ωB97X-D3(BJ) run on homogeneous gas reaction in which HfH3(CH3O) and AlH3 swap ligands to yield HfH4 and AlH2(CH3O) finished: r(Hf–O) of the reacting bond in the first reactant = 1.88 angstrom, Hf–O Mayer bond order in the first reactant (reacting bond) = 1.14, Hirshfeld charge q_Hf in reactant 1 = 0.73 e, Al–H bond length (reacting bond, second reactant) = 1.59 angstrom, Mayer bond order (MBO) of the reactive Al–H bond in the second reactant = 0.95, aluminum partial charge in reactant 2 (Hirshfeld scheme) = 0.49 e
ωB97X-D3(BJ) run on HfI4 + CH3CH2OH → Hf(CH3CH2O)I3 + HI (gas-phase protonolysis) finished: r(Hf–O) for the bond formed in the first product = 1.86 angstrom, Hf–O Mayer bond order in the first product (new bond) = 1.22, Hirshfeld charge of Hf in the first product = 0.52 e, H-I distance (new bond, second product) = 1.61 angstrom, Mayer bond order between the newly bonded H and I atoms in the second product = 0.99